Computed values

Au2(SeO3)2(SeO4) (space group No. 36), (010)-oriented surface, outermost layer Au2Se2O4, subsurface Se
functional: r²SCAN+rVV10
surface energy: 0.8 J/m²

tetragonal SnO (space group No. 129), Mn_i migration, q = +2, unpaired electrons: 5
functional: DFT-HSE06
migration barrier (within the (0 0 1) plane): 0.51 eV

La5Nb2O12 (space group No. 12), neutral V_La center, site 4i at 0.31 0 0.67, La-rich
functional: DFT-r2SCAN
remark: Another defect let the crystal relax to a form that is 5 meV per atom lower, so the crystal is unstable at 0 K
formation energy: 6.6 eV

alpha-quartz GeO2 (space group No. 152), Y_Ge–V_O pair
functional: DFT-HSE06
remark: a lower state of Y_Ge–v_O(+2) may be missing; Y_Ge can rearrange into a lower defect
binding energy (positive if they attract) (Y_Ge(0) + v_O(+2) → Y_Ge–v_O(+2)): 1.86 eV

Ca(OH)Cl (space group No. 186), O_Cl center
functional: r²SCAN with HSE06 band edges
remark: further charges may be stable
unpaired electrons (charge 0): 1
unpaired electrons (charge -1): 0.00

wurtzite ZnO (space group P63mc), Na on Zn's site next to a vacancy of O
functional: DFT-HSE06
metastable transition level above valence band (+1/0): 2.36 eV
metastable transition level below conduction band (+1/0): 0.17 eV
metastable transition level above valence band (0/-1): 1.97 eV
metastable transition level below conduction band (0/-1): 0.56 eV

SbAs3Se6 (space group No. 11), Sb_As center, site 2e at 0.91 0.25 0.15, in the growth that favours it most
functional: r²SCAN+rVV10 with HSE06 band edges
formation energy with Fermi level in mid gap: -0.01 eV

(101)-oriented LaMnSbO surface (space group No. 129), outermost layer La, subsurface MnO
functional: DFT-r2SCAN
surface energy: 0.8 J/m²

HgZnTe2 (space group P-4m2), interstitial Te, in the growth that favours it most
functional: r²SCAN+rVV10 with HSE06 band edges
formation energy with Fermi level in mid gap: 1.85 eV

AlN (space group No. 136), V_Al center, in the growth that favours it most
functional: r²SCAN with HSE06 band edges
formation energy with Fermi level at valence band top (charge +2): 6.75 eV
formation energy with Fermi level at valence band top (charge -2): 11.90 eV
formation energy with Fermi level at valence band top (charge -3): 15.38 eV

In3GaO6 (space group Ia-3), (332) surface, ending in 2 O (out of In4O8) over O, half a plane of In2O2, 2 Ga, In2O (out of In2O2) and O, from the bulk band edges
functional: DFT-r2SCAN
ionization energy: 6.7 eV

YCuTe2 (space group No. 156), I_Te center, site 1b at 1/3 2/3 0.75
functional: DFT-HSE06
transition level above valence band (+1/0): 1.10 eV
transition level below conduction band (+1/0): 0.03 eV

Ba6Hf5S16 (space group No. 139)
functional: r²SCAN+rVV10
nearest neighbours (Hf–S): 2.47 Å
nearest neighbours (Ba–S): 3.10 Å

Cs2CaF4 (space group I4/mmm), neutral Cs vacancy, Cs-rich
functional: DFT-r2SCAN
formation energy: 6.6 eV

(10-11)-oriented YRh5 surface (space group No. 191), outermost layer half a plane of Rh, subsurface YRh2
functional: DFT-r2SCAN
work function: 4.3 eV

Mn3Al9Si (space group No. 194), single gallium impurity atom
functional: DFT-r2SCAN
remark: it replaces Al
heat of solution at saturation: 0.05 eV
change of volume: -0.2 Å³ per solute atom